transition-state theory on r²SCAN+rVV10 (no better than guessing on published processes) run on bare Ru(0001) versus amorphous HfO2 with 6.7 OH per nm², initial uptake of HfCl4 after the inhibitor bis(dimethylamino)dimethylsilane (100 Pa; a full layer wherever it stays), precursor at 10 Pa (remark: this method missed its lab check on sticking probabilities; first steps on ideal surfaces, not a film's selectivity; one patch of a glass that a learned potential made; the limits are for a further step that takes 1 s or no time; this approach missed its lab check on selectivity; uptake on HfO2 may be too high; uptake on Ru(0001) may be too high) finished: lower limit of log10 of the uptake rate on Ru(0001) over that on HfO2 (250 °C) = -3.0, lower limit of log10 of the uptake rate on Ru(0001) over that on HfO2 (350 °C) = -5.2, upper limit of log10 of the uptake rate on Ru(0001) over that on HfO2 (250 °C) = 0.0, upper limit of log10 of the uptake rate on Ru(0001) over that on HfO2 (350 °C) = 0.0